First-principles data

MnFe3B4 (Pm) was studied in WC (remark: doubtful: it includes the strain energy of another functional's geometry), where its E_form equals -0.5 eV atom⁻¹.

Cs2PdBr4 (P4/mmm) was studied in GGA-PBE, where its conduction-band effective mass equals 1.23 m0.

V3Fe8CdO16 (Pmm2) was studied in PBE+U, where its length of lattice vector a equals 6.161 Å, its cell length b equals 6.166 Å and its c equals 8.599 Å.

Hf3Si3N8 (R-3m) was studied in HSE06@PBE, where its calculated band gap equals 2.6 eV.

Within GGA-PBEsol, CrTi6C4Ge (P-6m2) (remark: doubtful: the run may have ended in a false, metastable or unconverged electronic or spin state) is found to have a magnetization M of 0.0 Bohr magnetons per atom.

SiSe2 (P-3m1) was studied in PET-OMat-S (machine-learned potential) (remark: doubtful: it includes the strain energy of another functional's geometry), where its E_form equals -0.3 eV atom⁻¹. Experiment gives SiSe2 (phase not stated) a formation enthalpy of -177.6 kJ/mol (single crystal, 298.15 K, fluorine combustion calorimetry).

Within Stillinger-Weber (force field), ordered ZnS0.5Te0.5 (R3m) is found to have a volume per atom of 24 Å³ per atom.

CaVO3 (Cmcm) was studied in GGA-PBEsol, where its largest local spin magnetic moment μ_spin equals 0.989 Bohr magnetons.

Within GGA-PBE, AgLiTa2O6 (R3) (remark: without LO-TO splitting) is found to have an ω_max(Γ) of 884 cm^-1.

Within PBE+D3(BJ), CsI (Fm-3m) (+3% biaxial strain in the (111) plane) is found to have a calculated band gap of 3.9 eV. In the lab, unstrained CsI (B2 (CsCl-type), Pm-3m) shows a band gap of 6.3 eV.

ordered Ge0.75Si0.25O2 (C2/m) was studied in GGA-PBE, where its mass per unit volume equals 5.540 g/cm3, its mean nearest-neighbour distance equals 1.847 Å, its length of lattice vector a equals 8.837 Å, its cell length b equals 5.722 Å, its c equals 4.434 Å and its conventional unit-cell parameter β equals 90.15 degrees.

Within GGA-PBE, Fe5CoNi4 (C2/m) is found to have an E_form of 0.0 eV atom⁻¹.